Calculated properties

* trigonal Si₂CGe [P3m1, #156]: r²SCAN+SOC atomic volume 15 A^3/atom